Calculated properties

tetragonal CrTi4 [I4/m, tetragonal] / GGA-PBEsol / K0: 126 GPa
chalcopyrite ZnGeN2 / PET-OMat-S (machine-learned potential) / K0: 158 GPa
orthorhombic Cd2MgS2Se [Imm2, orthorhombic] / r²SCAN / K0: 57 GPa
orthorhombic CoCa2O3 [Immm, orthorhombic] / HSE / K0: 130 GPa